Computed values

r2SCAN+U run on TlNiCl3 (Pm-3m) finished: volume = 23 Å³ per atom
DFT-r2SCAN run on FeMnSiN3 (P21) finished: volume = 11 Å³ per atom